Computed values

1. tricarbonyl(1,3-cyclohexadiene)ruthenium adsorbed on bare monoclinic WO3(001), molecular adsorption, coverage 0.92 nm⁻²: r²SCAN+rVV10 E$_{def}$(surface) 0.10 eV, deformation energy of the adsorbate 0.03 eV, E$_{int}$ between the deformed adsorbate and surface -1.12 eV, nonlocal dispersion contribution to the adsorption energy -0.52 eV
2. Al$_3$Li in Pm$\bar{3}$m, #221, vacancies created by randomly removing Li atoms, 23% of Li sites, equivalent to 5.8 per 100 total lattice sites: PBEsol D$_{calc}$ 2.28 g/cm³, (V − V$_{perfect}$)/V$_{perfect}$ at equal number of lattice sites (uncertainty ≥ 0.5 pp) -1.8 %
3. bare α-Al2O3(0001), surface Al atom (bonded to 5 O; 1.6 Å below the adsorbate-free surface's top heavy atom) beside reacted NbCl5 (split into Cl4Nb (on Al and O) and Cl (on Al)), coverage 0.73 per nm²: HSE06 ΔSCF on r²SCAN+rVV10 geometries (remark: its lab check passed, but had no case like this; its calibration, in a metal, may not carry over; other products may be lower) Al 2p3/2 BE (vs. E$_{vac}$ of the adsorbate-free surface, one-point calibration to experiment) 79.27 eV
4. clean (010)-oriented NiSi surface (Pnma convention, b shorter than a and c), F atom (bonded to C) of intact adsorbed CF, coverage 0.89 × 10¹⁴ cm⁻²: RPBE ΔSCF on r²SCAN+rVV10 geometries (remark: not checked against measurements; the thin slab distorts; the surface is metastable, as it has a lower form; a bond of the surface opens) F 1s core-electron binding energy shift (ΔCEBE) relative to F bound to H in an isolated HF molecule once the adsorbate-free substrate's work function is added -4.72 eV
5. hydrogenated amorphous silicon carbonitride (SiCN:H) with 21% H (modelled as Si46N32C26H28), reaction Si-H + H2O → Si-OH + H2 of one molecule with one Si-H bond, at one 1.49 Å bond picked as typical, with the attacked Si bonded to 1 H, 1 N and 2 C, and the leaving H to 1 Si: rev-vdW-DF2 on r²SCAN+rVV10 geometries (remark: barely checked against measurements; the glass is a bond-switching model; this glass's gap and easiest reactions may be those of defects; probably about 0.2 eV too low, to judge by coupled cluster on molecules) ΔE‡ (relative to the separated gas molecule and glass) 1.40 eV
6. surface reaction PH$_3$* → PH$_2$* + H* on the Si-terminated PtSi(011) surface (axes b < a < c): optB88-vdW//rev-vdW-DF2 (remark: the same calculation in rev-vdW-DF2 missed its lab check) reaction barrier measured from the adsorbed reactant 0.41 eV, apparent activation energy relative to the gas-phase reactant -0.34 eV
7. a free-standing (001) film of 6 cation layers cut from polar orthorhombic (Pca21) Hf0.5Zr0.5O2, polar axis c, Hf and Zr in alternate planes, with 2 × (OH⁻ added on the positive face and H⁺ added on the negative face) per 26 Å² cell, faces named by its polarization as cut: r²SCAN+rVV10 (remark: not checked against measurements; the film left that phase as it relaxed, and what it became depends on the search) mean bond length of oxygen with 2 cation neighbours on the positively polarised face 1.99 Å, average Bader charge of O_2c on the P+ surface -1.24 e, mean bond length of oxygen with 3 cation neighbours on the positively polarised face 2.12 Å, average Bader charge of O_3c on the P+ surface -1.32 e, average M–OH distance for OH bridging 2 metal centers on the P+ side 2.17 Å, mean net charge from Bader analysis of OH with 2 cation neighbours on the polarisation's positive face -0.68 e
8. the gas-phase reaction SiMe3(iBu) → SiMe3 + iBu: r²SCAN-D4//PBE0-D3(BJ) bond strength as the dissociation enthalpy at T = 298 K 335.8 kJ mol⁻¹
9. gas-phase reaction Te(OMe)2 → TeH(OMe) + HCHO: transition-state theory on ωB97M-V//PBE0-D3(BJ) (remark: not checked against measurements) log10 of the high-pressure-limit unimolecular rate constant k∞ in s⁻¹ at 200 °C -8.8, log10 of the high-pressure-limit unimolecular rate constant k∞ in s⁻¹ at 300 °C -5.0, log10 of the high-pressure-limit unimolecular rate constant k∞ in s⁻¹ at 400 °C -2.2
10. 4H-CSi in P6$_3$mc, #186, hydrogen in an interstitial position paired with a boron atom occupying a silicon lattice site, 4H polytype, charge 0, C3v symmetry, local vibrational mode: the highest of 3, mainly a stretch of C-H: r2SCAN kinetic energy distribution (KED) fraction for the H atom in the defect 0.94, kinetic energy fraction of the mode localized on a C neighbor at 1.09 Å from the defect H 0.06, polar angle θ of the displacement relative to c (defect H) 0 deg
11. gaseous InMe(OSiH3), name: methyl(siloxo)indium: binary-encounter-Bethe (BEB) theory on Hartree-Fock orbitals with an ωB97M-V threshold (remark: not checked against measurements) peak electron-impact total ionization cross section (TICS) 12.4 Å², electron energy at the ionization cross section maximum 75 eV
12. an isolated pair of neutral C and Nb atoms, lowest electronic state found, classical scattering by the repulsive part of the potential, by centre-of-mass energy: scalar-relativistic ωB97M-V (remark: not checked against measurements) cross section for momentum transfer at an energy of 100 eV 2.42 Å², cross section for momentum transfer at an energy of 300 eV 1.44 Å², cross section for momentum transfer at an energy of 1000 eV 0.673 Å², cross section for momentum transfer at an energy of 3000 eV 0.293 Å²
13. OH-terminated a-InGaZnO$_4$, 6.9 OH/nm², etch step *In + *OH + HF(g) + NH3(g) → *In-F + H2O(g) + NH3(g) (HF turning OH into H2O, with NH3 as the proton's relay, with its F going to In), 1.16 nm² surface cell: r²SCAN+rVV10 (remark: one patch of a glass that a learned potential made; the saddle covers only a later part of the step; the surface is metastable, as it has a lower form) O-Zn separation at the saddle point (bond broken in the reaction) 2.13 Å, lower bound on ν‡, the imaginary frequency at the saddle point 451 cm-1
14. monoclinic P21/c ZrO$_2$ co-doped with Lu (6.25%) and Nb (6.25%) on the cation sublattice, stress-free, Zr$_{28}$Lu$_2$Nb$_2$O$_{64}$ SQS supercell, one configuration: HSE06 on r²SCAN+rVV10 geometries (remark: not checked against measurements) calculated band gap (counting any defect levels) 4.60 eV
15. the gas-phase dissociative electron attachment e⁻ + MoI4 → MoI3⁻ + I: B2GP-PLYP-D3(BJ)//ωB97X-D3(BJ) (remark: not checked against measurements) thermodynamic threshold (T = 0 K) -0.15 eV
16. amorphous Si$_3$N$_4$ surface with 4.3 NH$_2$ nm⁻² and 4.3 NH nm⁻², reaction N-H* + HfCl4 → N-HfCl3* + HCl at a full inhibitor layer of 2,2,6,6-tetramethyl-3,5-heptanedione (enol) (bound by Hthd + NH2* → C11H19O2* + NH3; 1.7 per nm²), less one molecule per cell,, 10 Pa gas pressure, 1.16 nm² cell: transition-state theory on r²SCAN+rVV10 (remark: not checked against measurements; its edge-sharing tetrahedra may be unusually reactive; one patch of a glass that a learned potential made; the reference layer relaxed to a lower form; the slab has a lower form; with estimated vibrations) log10 of the net turnover frequency in s⁻¹ at 150 °C, neglecting competing reactions -1.7, log10 of the net turnover frequency in s⁻¹ at 250 °C, neglecting competing reactions 1.1, log10 of the net turnover frequency in s⁻¹ at 350 °C, neglecting competing reactions 3.0
17. wurtzite-type AlN with boron substituted on 8.33% of the cation sites, (0001) thin film under +1% biaxial strain, one quasirandom Al$_{44}$B$_4$N$_{48}$ supercell, monodomain state: r2SCAN (remark: not checked against measurements) piezoelectric constant e$_{33}$ 1.57 C m⁻², piezoelectric constant e$_{31}$ -0.45 C m⁻², piezoelectric constant e$_{15}$ -0.13 C m⁻², e$_{31}$,eff of a substrate-clamped thin film -0.92 C m⁻²
18. amorphous SiO$_2$ film surface with an areal OH density of 4.1/nm², reaction O-[C6H15Si]* + MoO2Cl2 → O-MoOCl2(O[C6H15Si])* at a full inhibitor layer of butyl(dimethylamino)dimethylsilane (bound by SiMe2(nBu)(NMe2) + H* → SiC6H15* + C2H7N; 2.1 per nm²), less one molecule per cell,, 10 Pa gas pressure, 1.45 nm² cell: transition-state theory on r²SCAN+rVV10 (remark: not checked against measurements; an unconfirmed saddle; one patch of a glass that a learned potential made; the product can fall back, so it assumes a further step that takes 1 s; the slab has a lower form; with estimated vibrations) log10 of the net turnover frequency in s⁻¹ at 250 °C, neglecting competing reactions -9.1, log10 of the net turnover frequency in s⁻¹ at 400 °C, neglecting competing reactions -9.7, log10 of the net turnover frequency in s⁻¹ at 550 °C, neglecting competing reactions -10.5
19. organosilica glass (SiCOH) with Si:CH3 = 3:1 (model composition Si$_{30}$C$_{10}$O$_{55}$H$_{30}$), reaction Si-CH3 + HCl → Si-Cl + CH4 of one molecule with one Si-CH3 bond, molecule alongside but not yet reacted, at one 1.84 Å bond between the attacked Si (bonded to 3 O, 1 C) and the leaving C (bonded to 3 H, 1 Si, at 111°, 111° and 111° to the bond), selected for its low transition state: r²SCAN+rVV10 (remark: the glass is a bond-switching model) interatomic distance from the attacked Si center to the leaving-group C 1.83 Å, distance between the attacked Si and the Cl of the molecule 4.21 Å, internuclear distance r from the transferred H to the Cl of the attacking molecule 1.30 Å, C···H distance (leaving atom to transferred atom) 3.87 Å
20. missing O atom at the (010) 180° domain wall of ferroelectric orthorhombic HfO$_2$ (space group Pca2₁), tetragonal mode preserved across the wall, polar layers in registry, charge state +1, defect at (0.25, 0.75, 0.25) in the nonpolar parent cell, 3-fold coordinated O site, one defect per 53 Å² of wall: r²SCAN+rVV10 (remark: not checked against measurements; uncorrected for its images' field, which can attract the wall) absolute energy difference between the two domains 0.006 eV
21. O-deficient, Sc-doped monoclinic ZrO$_2$ (P21/c), 6.25% of cation sites holding Sc and 1.56% of O sites empty for charge neutrality, +1% biaxial strain relative to the polar phase's (111) plane, lowest-energy orientation for this phase, one Zr$_{30}$Sc$_2$O$_{63}$ SQS cell: r²SCAN+rVV10 mean Bader net atomic charge on scandium 2.11 e, mean Bader net atomic charge on zirconium 2.67 e, mean Bader net atomic charge on oxygen -1.34 e
22. H-terminated Ge(111), reaction AsH3(g) + H* → AsH2* + H2(g) (exchange with a surface group; the two bonds swap partners) at a surface Ge atom, 1.25 nm² surface cell: transition-state theory on HSE06-D3(BJ)//r²SCAN+rVV10 with a ωB97M-V cluster correction (remark: not checked against measurements) log10 r (r in s⁻¹ per free site), from the gas phase at 1 Torr and 300 °C -14.1, log10 r (r in s⁻¹ per free site), from the gas phase at 1 Torr and 400 °C -11.5, log10 r (r in s⁻¹ per free site), from the gas phase at 1 Torr and 500 °C -9.6, log10[k(300 °C)/s⁻¹], starting from the adsorbed state -6.3, log10[k(400 °C)/s⁻¹], starting from the adsorbed state -3.6
23. amorphous indium gallium zinc oxide with an atomic ratio of In:Ga:Zn = 4:2:3, O atom (neighbours Zn at 2.00 Å (which has 4 O), In at 2.09 Å (5 O), In at 2.20 Å (5 O), In at 2.45 Å (6 O); 2.23 Å from the defect) at an O vacancy (charge +2; the missing O was bonded to 2 In, 1 Ga and 1 Zn; nearest metals Zn at 2.0 Å, In at 2.3 Å, In at 2.4 Å, Ga at 2.5 Å and Ga at 2.7 Å), 1 eV broadening applied, energy calibrant: measured ZnO peak: LAK with a full core hole on r²SCAN geometries (remark: not checked against measurements; a learned potential made the glass) oxygen K-edge photoabsorption cross section at peak 1 of 3 1.01 Mb, O K-edge XANES peak height (absolute cross section, 2nd of 3 peaks) 0.75 Mb, O K-edge XANES peak cross-section (peak 3 of 3) 0.36 Mb
24. zinc-blende-type Al$_{0.67}$Sc$_{0.33}$N alloyed with Ga at a cation fraction of 25%, stress-free, Al$_{20}$Sc$_{16}$Ga$_{12}$N$_{48}$ SQS supercell, one configuration: HSE06 on r²SCAN+rVV10 geometries (remark: this method missed its lab check) calculated band gap (counting any defect levels) 4.10 eV
25. clean Cu(111), surface Cu atom (bonded to 9 Cu, and to Hf of the adsorbate; 0.3 Å below the adsorbate-free surface's top heavy atom) beside intact adsorbed HfI4, coverage 1.14 × 10¹⁴ cm⁻²: r²SCAN+rVV10 min. Cu-Cu bond distance 2.35 Å, longest Cu–Cu bond length 2.54 Å, Cu–Hf bond length to the adsorbate 2.39 Å
26. gas-phase ligand exchange Ir(acac)(CO)2 + AlCl3 → IrCl(CO)2 + Al(acac)Cl2, acac: acetylacetonate: transition-state theory with Eckart tunneling on PW6B95-D3(BJ)//ωB97X-D3(BJ) (remark: not checked against measurements; in ωB97M-V at 300 °C it's limited by collisions, so only an upper bound; overstated, as the saddle lies below the reactants) log₁₀ of the rate coefficient in cm³ molecule⁻¹ s⁻¹ at 100 °C in the high-pressure limit -9.6, log₁₀ of the rate coefficient in cm³ molecule⁻¹ s⁻¹ at 200 °C in the high-pressure limit -9.6, log₁₀ of the rate coefficient in cm³ molecule⁻¹ s⁻¹ at 300 °C in the high-pressure limit -9.6, log₁₀ of the rate coefficient in cm³ molecule⁻¹ s⁻¹ at 400 °C in the high-pressure limit -9.7
27. clean Co(0001), HfCl4 adsorbed on a full inhibitor layer of (dimethylamino)trimethylsilane (bound by SiMe3(NMe2) → SiC5H14N* + ½ H2; 2.0 per nm²), 1.47 nm² supercell: rev-vdW-DF2//r²SCAN+rVV10 (remark: not checked against measurements; it binds more strongly between the inhibitors) molecular ΔE$_{ads}$ (negative for binding) -0.55 eV
28. SiMe4 adsorbed on bare C54-TiSi2(001), coverage 0.64 per nm², intact: r²SCAN+rVV10 (remark: the thin slab distorts; the surface is metastable, as it has a lower form) Bader charge on the adsorbate (net, positive for electron loss) -0.08 e, adsorbate-induced work-function shift, Δφ -0.45 eV
29. shorted thin-film capacitor of wurtzite-structured AlN(0001) with Ti-terminated TiN(111) as top and bottom electrodes, thickness: 8 cation planes, electrodes: TiN (B1) strained to the film, model: abrupt single-domain, plane numbering: along P: r²SCAN+rVV10 (remark: not checked against measurements) out-of-plane polar cation–anion displacement in cation layer 1 0.58 Å, out-of-plane polar cation–anion displacement in cation layer 2 0.59 Å, out-of-plane polar cation–anion displacement in cation layer 3 0.59 Å, out-of-plane polar cation–anion displacement in cation layer 4 0.59 Å, out-of-plane polar cation–anion displacement in cation layer 5 0.59 Å, out-of-plane polar cation–anion displacement in cation layer 6 0.59 Å
30. an adlayer of BH on Ni(111), 0.85 nm² cell: rev-vdW-DF2 work function Φ at 1.2 nm⁻² 5.38 eV, q$_{Bader}$ per adsorbate (average, 1.2 nm⁻²) 0.07 e, work function Φ at 4.7 nm⁻² 5.42 eV, q$_{Bader}$ per adsorbate (average, 4.7 nm⁻²) 0.10 e, work function Φ at 7.1 nm⁻² 5.45 eV, q$_{Bader}$ per adsorbate (average, 7.1 nm⁻²) 0.11 e
31. bixbyite (Ia-3) Y$_2$O$_3$ with a hydroxylated (111) face carrying bridging OH at an areal density of 3.1 nm⁻², surface Y atom (bonded to 5 O; 1.2 Å below the surface's top heavy atom; one of 3 alike): r²SCAN on r²SCAN+rVV10 geometries atoms-in-molecules (AIM) charge on Y in the ground state 2.18 e, Y Bader charge (core-hole state, incl. hole charge) 2.47 e
32. Al3V in I4/mmm, V vacancy, D022 structure: r2SCAN relaxation volume in a 256-site supercell 0.5 Å3, minimum distance between the vacant lattice site and Al 2.57 Å